With hybrid DFT (HSE06), we obtain for BaO6Pa2 [P-3m1, trigonal] a theoretical minimum vertical gap between the valence and conduction bands of 5.03 eV, a theoretical band gap in the presence of spin-orbit coupling of 4.69 eV and a theoretical minimum direct band gap with spin-orbit coupling of 4.79 eV.